{"compound": "Pt6CoMn", "space_group": "P4/mmm, tetragonal", "system": "neutral vacancy on the Pt sublattice (next to 4 Mn and 8 Pt), 32-atom cell, from the pure elements", "method": "r²SCAN+rVV10", "remark": "not the ground state; doubtful: it includes the strain energy of another functional's geometry", "defect formation enthalpy ΔHf [eV]": 1.94}
{"compound": "AlGa3Ag", "space_group": "P6_3mc, hexagonal", "system": "(10-10)-oriented surface, 7.7 Å film", "method": "r²SCAN", "calculated band-gap energy [eV]": 0.00}
{"compound": "Li6AsSb", "space_group": "P-6m2, hexagonal", "method": "PBEsol", "lowest ω_opt(Γ) (< 0 if imaginary) [cm^-1]": 67.05, "average ε∞": 8.053, "mean long-wavelength refractive index": 2.838}
{"compound": "Al7In4GeAs10Sb2", "space_group": "Cm, monoclinic", "system": "far pair", "method": "r²SCAN", "shortest Ge–Ge distance [Å]": 8.032}
{"compound": "Hf3TiS6Se2", "space_group": "Cm", "system": "sheet, 1 layer", "method": "SCAN+rVV10", "valence band maximum below the vacuum level [eV]": 6.20}
{"compound": "AlAgGeSe4", "space_group": "I-4, tetragonal", "system": "Br-on-Se substitution, 1 in 20", "method": "PBEsol", "energy of substitution [eV]": 0.35}
{"compound": "RhPt2Zn", "space_group": "R-3m", "method": "r²SCAN+D3(BJ)", "D(E) averaged from about 0.2 eV below to about 0.2 eV above EF [states/eV per atom]": 0.691, "mean Fermi velocity ⟨vF⟩ [10⁵ m/s]": 4.663, "near-EF spin polarization [%]": -13.03, "max. atomic spin moment ms [μ_B]": 1.026}
{"compound": "anatase (titanium dioxide)", "method": "GW (G0W0 from HSE06)", "calculated widest band gap in the vicinity of the Fermi level [eV]": 4.044, "calculated HOMO-LUMO energy gap ΔEHL [eV]": 4.044, "experiment": "band gap = 3.2 eV (anatase)"}
{"compound": "In7AsSb6", "space_group": "R3m, rhombohedral", "system": "neutral vacancy on the In sublattice (site 7 of 7), 42-atom cell, from the pure elements", "method": "SevenNet-0 (machine-learned potential)", "defect formation enthalpy ΔHf [eV]": 1.54}
{"compound": "NiMgO3", "space_group": "Pnma, orthorhombic", "system": "(001)-oriented surface, 9.7 Å film", "method": "LDA", "remark": "doubtful: it includes the strain energy of another functional's geometry", "surface energy [J/m2]": 1.78}
{"compound": "RuV4Nb", "space_group": "Amm2, orthorhombic", "method": "PET-OMAD-S (machine-learned potential)", "G_Hill [GPa]": 58.13, "Young's modulus E in the Hill approximation [GPa]": 158.5, "maximum phonon frequency at Γ (simulation cell) [cm^-1]": 296.4, "formation energy referenced to the Cmmm phases of Nb5Ru and V5Ru [meV per atom]": 39.15, "ν (Hill average)": 0.363, "longitudinal wave velocity of the polycrystalline aggregate [km/s]": 5.794}
{"compound": "Zn5Mg3S8", "space_group": "P3m1, trigonal", "system": "N-on-S substitution (site 5 of 8), 1 in 24", "method": "PBEsol", "remark": "doubtful", "total spin magnetic moment of the cell [μ_B]": 0.421, "max. atomic spin moment ms [μ_B]": 0.200}
{"compound": "Cs3RbCd2Pb2", "space_group": "Pm", "system": "Tl substituting for Pb (site 2 of 2), 1 in 8", "method": "SOGGA", "remark": "doubtful: it includes the strain energy of another functional's geometry", "energy of substitution [eV]": 0.67}
{"compound": "Sb6S4Se2Te3", "system": "sheet", "method": "GAM", "calculated widest band gap in the vicinity of the Fermi level [eV]": 0.781, "calculated HOMO-LUMO energy gap ΔEHL [eV]": 0.781}
{"compound": "CuCaO2", "space_group": "Cmcm, orthorhombic", "system": "(001)-oriented surface, 7.7 Å film", "method": "PBEsol", "valence band maximum below the vacuum level [eV]": 4.36}
{"compound": "Sc4STe5", "space_group": "P-1, triclinic", "method": "HSE06", "D(E) averaged from about 0.4 eV below to about 0.4 eV above EF [states/eV per atom]": 0.120}
{"compound": "SnGeTe3", "space_group": "Ima2", "system": "(010) surface, 18.9 Å film", "method": "r²SCAN", "remark": "doubtful", "D(E) averaged from about 0.2 eV below to about 0.2 eV above EF [states/eV per atom]": 0.184}
{"compound": "MoWTa3", "space_group": "C2/m, monoclinic", "system": "(100)-oriented surface, 13.1 Å film", "method": "HSE06", "calculated band-gap energy [eV]": 0.00}
{"compound": "PdPtTe2Se2", "space_group": "Pc, monoclinic", "system": "neutral vacancy on the Pt sublattice, 24-atom cell, from the pure elements", "method": "LDA", "remark": "doubtful: it includes the strain energy of another functional's geometry", "defect formation enthalpy ΔHf [eV]": 0.91}
{"compound": "LiLa2FeO6", "space_group": "R-3", "method": "DD-PBE0", "remark": "not the ground state", "calculated widest band gap in the vicinity of the Fermi level [eV]": 1.884, "calculated HOMO-LUMO energy gap ΔEHL [eV]": 1.884, "max. atomic spin moment ms [μ_B]": 2.478}
{"compound": "Hf2Ge", "space_group": "I4/mcm, tetragonal", "system": "Pd-on-Ge substitution, 25% Pd", "method": "r²SCAN+SOC", "D(E) averaged from about 0.4 eV below to about 0.4 eV above EF [states/eV per atom]": 0.646}
{"compound": "titanium disulfide", "space_group": "I4_1/amd, tetragonal", "system": "Sn-on-Ti substitution, 1 in 8", "method": "SevenNet-0+D3(BJ) (machine-learned potential)", "energy of substitution [eV]": 2.64}
{"compound": "Ag2Au3In5Ni2", "space_group": "Imm2, orthorhombic", "method": "r²SCAN", "remark": "doubtful: the cell and its end members may not have kept one structure", "formation energy referenced to the P4/mmm phases of NiAu4Ag and NiIn4Ag [meV per atom]": -70.40}
{"compound": "Zn3La4Mg", "space_group": "Pmmm, orthorhombic", "system": "Ca-on-La substitution (next to 6 La, 2 Mg and 6 Zn), 1 in 16", "method": "vdW-DF3-opt1", "D(E) averaged from about 0.4 eV below to about 0.4 eV above EF [states/eV per atom]": 0.967}